{"formula": "CaY2Ru", "case": "slab cut parallel to the (110) plane, ca. 10 Å thick, in the ordered crystal's own setting, outermost Ca sites occupied by Ba", "xc": "HSE06", "work function [eV]": 2.6}
{"formula": "Hf2ZrS4Se2", "case": "substitutional Sc on the Zr site (ScZr) in a sheet, 1-in-4 replacement", "xc": "PBEsol", "remark": "doubtful", "work function [eV]": 6.4}
{"formula": "Ag7Cu2", "sg": "P-1", "case": "(100) surface, 9.3 Å film", "xc": "r²SCAN", "work function [eV]": 4.1}
{"formula": "W2MoVO8", "case": "(010) film, about 10 Å thick (on the ordered crystal's own axes), with S for the outermost O", "xc": "r²SCAN", "remark": "doubtful", "work function [eV]": 5.1}
{"formula": "orthorhombic Ta3W2Mo3 (100) surface", "sg": "Immm, #71", "case": "6.4 Å thick film", "xc": "PBEsol", "remark": "doubtful: the cells may differ in a second way, such as a distortion that only some of them made, so their differences needn't come from the stated change", "work function [eV]": 4.1}
{"formula": "α-Nb2C (010) surface", "sg": "Pnma, #62", "case": "4.6 Å thick film", "xc": "r²SCAN", "work function [eV]": 3.5}
{"formula": "SrPtIn", "sg": "P213", "case": "(001) surface, 10.5 Å film", "xc": "HSE06", "work function [eV]": 3.5}
{"formula": "MgIr2Sn2", "case": "slab cut parallel to the (10-10) plane, ~12 Å thick, indexed on the ordered crystal's axes", "xc": "PBEsol", "work function [eV]": 4.7}
{"formula": "Mg3PdAu", "sg": "Cmcm", "case": "(010) surface, 7.9 Å film", "xc": "HSE06", "remark": "doubtful", "work function [eV]": 3.2}
{"formula": "rhombohedral Ti3AgTe6 (11-20) surface", "sg": "R-3, #148", "case": "9.8 Å thick film", "xc": "N12", "work function [eV]": 4.7}
{"formula": "trigonal Sn3Ge4C (11-20) surface", "sg": "P3m1, #156", "case": "10.1 Å thick film", "xc": "HSE06", "work function [eV]": 4.7}
{"formula": "triclinic Ni8SnAs2 (100) surface", "sg": "P-1, #2", "case": "12.3 Å thick film", "xc": "PBEsol", "work function [eV]": 4.8}
{"formula": "IrIn", "sg": "C2/m", "case": "(100) surface, 17.4 Å film", "xc": "HSE06", "remark": "doubtful: the cells may differ in a second way, such as a distortion that only some of them made, so their differences needn't come from the stated change", "work function [eV]": 4.5}
{"formula": "tetragonal Y2Pt2In (100) surface", "sg": "P4/mbm, #127", "case": "7.7 Å thick film", "xc": "r²SCAN", "work function [eV]": 3.3}
{"formula": "tetragonal Ca5Au4Ge (101) surface", "sg": "P4/mmm, #123", "case": "10.4 Å thick film", "xc": "HSEsol", "work function [eV]": 3.3}
{"formula": "C14 Laves phase LuRe2 (10-10) surface", "case": "4.6 Å thick film", "xc": "PBEsol", "work function [eV]": 3.5}
{"formula": "NbMoN", "sg": "P4/nmm", "case": "(101) surface, 11.4 Å film", "xc": "MVS", "work function [eV]": 4.4}
{"formula": "cubic Mg2NbIr (110) surface", "sg": "F-43m, #216", "case": "9.0 Å thick film", "xc": "PBEsol", "work function [eV]": 4.0}
{"formula": "tetragonal ordered Ta2W0.5Mo0.5 (110) surface", "sg": "P4/mmm, #123", "case": "4.5 Å thick film", "xc": "LDA", "work function [eV]": 4.8}
{"formula": "rhombohedral MgCo4Ga3 (11-20) surface", "sg": "R-3m, #166", "case": "6.1 Å thick film", "xc": "HISS", "remark": "doubtful", "work function [eV]": 4.1}
{"formula": "rhombohedral BaCa6 (10-10) surface", "sg": "R-3, #148", "case": "9.5 Å thick film", "xc": "r²SCAN", "work function [eV]": 2.7}
{"formula": "tetragonal CaIrGa3 (100) surface", "sg": "I4mm, #107", "case": "4.2 Å thick film", "xc": "PBEsol", "work function [eV]": 3.4}
{"formula": "La3GeN", "case": "slab cut parallel to the (100) plane, ca. 10 Å thick, in the ordered crystal's own setting, outermost La sites occupied by Gd", "xc": "r²SCAN", "work function [eV]": 2.5}
{"formula": "CaPtAuAl2", "sg": "P4/nmm", "case": "(100) surface, 8.6 Å film", "xc": "PBEsol", "work function [eV]": 3.9}
{"formula": "trigonal MnHfSb2 (10-10) surface", "sg": "P-3m1, #164", "case": "13.7 Å thick film", "xc": "r²SCAN", "work function [eV]": 4.8}
{"formula": "cubic USi3 (111) surface", "sg": "Pm-3m, #221", "case": "11.5 Å thick film", "xc": "r²SCAN+rVV10", "work function [eV]": 3.9}
{"formula": "orthorhombic La2AgCu (100) surface", "sg": "Pmn21, #31", "case": "7.0 Å thick film", "xc": "HSE06", "work function [eV]": 3.0}
{"formula": "trigonal NbSn2S6", "sg": "P-31m, #162", "case": "nanosheet, 3 ML", "xc": "mBEEF", "remark": "doubtful: the cells may differ in a second way, such as a distortion that only some of them made, so their differences needn't come from the stated change", "work function [eV]": 6.2}
{"formula": "Y4AuAl3", "sg": "P4/mmm", "case": "(110) surface, 12.6 Å film", "xc": "r²SCAN+SOC", "work function [eV]": 3.6}
{"formula": "monoclinic Au3GaSn (100) surface", "sg": "P21/m, #11", "case": "10.9 Å thick film", "xc": "r²SCAN", "work function [eV]": 4.6}
{"formula": "hexagonal Ni5Si (10-10) surface", "sg": "P-62m, #189", "case": "3.7 Å thick film", "xc": "r²SCAN+rVV10", "work function [eV]": 4.3}
{"formula": "tetragonal Ti4Ru5Ge (110) surface", "sg": "P4/mmm, #123", "case": "8.6 Å thick film", "xc": "rev-vdW-DF2", "work function [eV]": 4.7}